Computed values

We ran DFT-PBEsol on the barium gallium niobium oxide Ba2GaNbO6 (Fm-3m, cubic) (+3% biaxial strain in the (111) plane, other dimensions held) and found that its static εr is 66.1.

When Hf3S4Se2 (Cm, monoclinic) is calculated with DFT-r2SCAN (remark: doubtful: it includes the strain energy of another functional's geometry), the enthalpy of formation is -1.73 eV atom⁻¹.

We ran DFT-r2SCAN on the tungsten indium silicide W2InSi3 (P4mm, tetragonal) and found that its atomic volume is 15.1 Å³ per atom.

When the titanium cobalt boride TiCo3B (Pm-3m, cubic) is calculated with BEEF-vdW, the atomic volume is 10.9 Å³ per atom.

When ZrW2Mo2C5 (P3m1) (on the lattice of TaW2Mo2C5) is calculated with DFT-PBEsol, the density of states N(E) averaged over approximately EF ± 0.2 eV is 0.363 states/eV per atom.

We ran DFT-PBEsol on Lu2SbTe (R3m, rhombohedral) and found that its B0 is 67 GPa.

We ran r2SCAN+rVV10 on TiMo3Se2Te6 (P3m1) (remark: without LO-TO splitting) and found that its ω_max(Γ) is 326 cm-1.

We ran DFT-r2SCAN on intermetallic HfIr2In (P4/mmm, tetragonal) and found that its in-plane ρ0 × λ (⊥ c) is 56.95 10⁻¹⁶ Ω m² and its out-of-plane (c-axis) ρλ product is 6.561 10⁻¹⁶ Ω m².

When intermetallic BaAuSn3 (I4mm, tetragonal) is calculated with DFT-r2SCAN, the electron-phonon resistivity at 300 K is 20.1 μΩ cm.

We ran PET-OMat-S (machine-learned potential) on BaAgAl (P4/nmm) and found that its minimum optical phonon frequency ω_min at the Γ point (imaginary modes negative) is 26.74 cm-1.

We ran MS2 on TaSiAs (P4/nmm, tetragonal) and found that its computed bandgap energy is 0.00 eV.

When Hg3ZnS3Te (Pm, monoclinic) is calculated with DFT-PBEsol, the atomic volume is 25.8 Å³ per atom.

When the hafnium tin oxide Hf3SnO8 (P-43m, cubic) is calculated with HSE12s+SOC, the computed minimum direct band gap is 6.390 eV.

When CaPdRuSiGe (C2221, orthorhombic) is calculated with DFT-r2SCAN, the density of states N(E) averaged over approximately EF ± 0.4 eV is 0.377 states/eV per atom, the highest phonon frequency at q = 0 for the cell used in the calculation is 366.4 cm-1 and the CaPdRuGe2–CaPdRuSi2 mixing energy (I-4m2 endmembers as reference) is -4.512 meV/atom.

We ran PET-OMat-S (machine-learned potential) on Mg2Mn5STe6 (R3m, rhombohedral) (remark: not the ground state) and found that its B0 is 38 GPa.

We ran HSE03 on intermetallic SrCu2In5 (C2/m, monoclinic) and found that its computed bandgap energy is 0.00 eV.

When Y2In3Ga3Sb8 (P3m1) is calculated with DFT-HSE06, the computed bandgap energy is 0.23 eV.

We ran DFT-PBEsol on the aluminum tin antimonide Al4SnSb (P4/mmm, tetragonal) and found that its atomic volume is 22.7 Å³ per atom.

When the hafnium zirconium boride HfZr3B4 (Cm, monoclinic) is calculated with DFT-r2SCAN, the enthalpy of formation is -0.74 eV atom⁻¹.

We ran DFT-PBEsol on the thallium lithium yttrium iodide Tl2LiYI6 (Fm-3m, cubic) and found that its atomic volume is 38.6 Å³ per atom.

We ran MS0 on intermetallic TaRuRhGa (F-43m, cubic) and found that its enthalpy of formation is -0.57 eV atom⁻¹.

When YAgSe2 (C2/m) (-0.5% biaxial strain in the (010) plane) is calculated with DFT-r2SCAN, the minimum optical phonon frequency ω_min at the Γ point (imaginary modes negative) is 47.72 cm-1, the ε∞ (isotropic average) is 7.000 and the long-wavelength refractive index n∞ averaged over polarisation directions is 2.646.

When Y2AlInI8 (P-1) is calculated with DFT (LDA) (remark: doubtful: it includes the strain energy of another functional's geometry), the YAlI4–YInI4 mixing energy (C2/m endmembers as reference) is 2.474 meV/atom.

When intermetallic Sc2MoZn5 (I4mm, tetragonal) is calculated with r2SCAN+rVV10, the computed bandgap energy is 0.00 eV.

We ran DFT-HSE06 on Pb5SeTe4 (C2/m, monoclinic) and found that its atomic volume is 33.5 Å³ per atom.

We ran DFT-PBEsol on Sr2CuIn3 (Cm) (on the lattice of Sr2AuIn3) and found that its electron-phonon coupling parameter is 0.477 and its electron mean free path λ (300 K) is 4.872 nm.

When W2MoS5Te (Cm, monoclinic) is calculated with GFN1-xTB (tight binding), the Voigt–Reuss–Hill shear modulus is 51.52 GPa, the aggregate Young's modulus Y (VRH) is 124.5 GPa and the polycrystalline Poisson's ratio ν (Hill average) is 0.208.

When MgLu2SiO6 (I4/m, tetragonal) is calculated with WC, the computed bandgap energy is 3.90 eV.

When the barium strontium tin nitride BaSrSn2N4 (I-4, tetragonal) (+0.5% uniaxial strain along [110]) is calculated with DFT-r2SCAN (remark: without LO-TO splitting), the ω_max(Γ) is 675 cm-1.

We ran DFT-PBEsol on Ca6S5Se (C2/m, monoclinic) (-3% uniaxial strain along [100]) (remark: without LO-TO splitting) and found that its ω_max(Γ) is 279 cm-1.

When InGaAs2O8 (Immm) is calculated with MACE-MPA-0 (machine-learned potential), the atomic volume is 10.9 Å³ per atom.

When the tin germanide Sn3Ge5 (Cm, monoclinic) (+1% biaxial strain in the (001) plane) is calculated with MACE-MPA-0 (machine-learned potential), the atomic volume is 27.9 Å³ per atom.